Task: estimate the RPBE on rescaled r2SCAN geometries result for B trapped at a vacancy of Al in Al2Cu (I4/mcm) (B uptake from B2H6 with H2 evolution, at a site bordered by 4 Al and 4 Cu, counting the cost of creating the vacancy by moving one Al to its elemental phase) (remark: not checked against measurements).
Answer: E_sol (no ZPE) 2.10 eV and ZPE-corrected solution energy (ZPE from r2SCAN) 1.74 eV

Q: What does optB86b-vdW on r2SCAN geometries give for manganese at an interstitial site (Mn_i) in NiSi (Pnma) (remark: not checked against measurements; it pushes an atom of Ni off its site)?
A: The impurity formation energy of Mn with μ_Mn = E_bulk(Mn) is 1.06 eV.